{"compound": "CaAuIn", "space_group": "Pnma", "system": "Pb substituting for In, 12.5% Pb", "method": "mBEEF", "density of states within about 0.4 eV of the Fermi level [states/eV per atom]": 0.435}
{"compound": "Ti6Ga2C", "space_group": "P-62m", "system": "Ta(Ti) (14-fold site), on 1 of 18 sublattice sites", "method": "BEEF-vdW", "density of states within about 0.4 eV of the Fermi level [states/eV per atom]": 0.863}
{"compound": "Ni2B", "space_group": "I4/mcm", "system": "Be substituting for Ni, 1 in 16", "method": "HSE03", "density of states within about 0.4 eV of the Fermi level [states/eV per atom]": 0.386}
{"compound": "Pd5S2", "space_group": "P-1", "system": "neutral v(S), periodic cell with 28 atoms", "method": "r2SCAN", "density of states within about 0.4 eV of the Fermi level [states/eV per atom]": 0.580}
{"compound": "RuNiGaAl", "space_group": "Pmmm", "system": "Si(Al), on 1 of 8 sublattice sites", "method": "r2SCAN+SOC", "density of states within about 0.4 eV of the Fermi level [states/eV per atom]": 0.335}
{"compound": "Ni10Ag2ZnSb3", "space_group": "Pmm2", "system": "two widely spaced dopants", "method": "r2SCAN+rVV10", "density of states within about 0.4 eV of the Fermi level [states/eV per atom]": 0.689, "interaction energy of the pair (negative for attraction) [eV]": -0.647}
{"compound": "ordered BaMg2In0.5Ga1.5", "space_group": "P-4m2", "method": "AM05", "density of states within about 0.4 eV of the Fermi level [states/eV per atom]": 0.645}
{"compound": "Cu4BiP10", "space_group": "R3m", "method": "vdW-DF3-opt2", "density of states within about 0.4 eV of the Fermi level [states/eV per atom]": 0.155}